First-principles data

Crystal  Case  Functional  Remark  log10 of net reaction events per site per second at 150 °C, disregarding competing reactions  log10 of net reaction events per site per second at 250 °C, disregarding competing reactions  log10 of net reaction events per site per second at 350 °C, disregarding competing reactions
non-crystalline SiO2 with 4.1 surface OH groups per square nanometer  reaction O-[C4H12NSi]* + Hf(MeCp)2Me2 → O-Hf(MeCp)2Me* + [C4H12NSi]Me (Hf(MeCp)2Me2 = dimethylbis(methylcyclopentadienyl)hafnium) at a full inhibitor layer of bis(dimethylamino)dimethylsilane (bound by SiMe2(NMe2)2 + H* → SiC4H12N* + C2H7N; 2.1 per nm²), less one molecule per cell,, 1.45 nm² periodic slab, gas held at 10 Pa  transition-state theory on r2SCAN+rVV10  not checked against measurements; a higher saddle may lie on the way; from a constrained structure, not a true saddle; one patch of a glass that a learned potential made; the reference layer relaxed to a lower form; the slab has a lower form; the true top may be higher; with estimated vibrations  -26.5  -21.9  -18.8